Simulation summary

Q: What does EAM (force field) give for Cu3Pt (I4/mmm)?
A: The total-energy difference E − E_Pm-3m is -6.43 meV atom⁻¹.